| compound | symmetry | method | formation energy [eV/atom] |
|---|---|---|---|
| PbCu2Br6 | P21 | r2SCAN+rVV10 | -0.6 |